Calculated properties

Task: estimate the Boltzmann equation in r²SCAN+U result for CuMn₂(PO₄)₂ (P1̄, triclinic) (remark: without scattering by spins).
Answer: κ_lat anisotropy ratio (max/min) at 300 K from BTE calculations using r2SCAN with a Hubbard U correction 1.52, lowest directional κL at 300 K (r2SCAN+U, phonon BTE) 5.50 W/mK and r2SCAN+U direction-averaged lattice thermal conductivity κL at 300 K 6.95 W/mK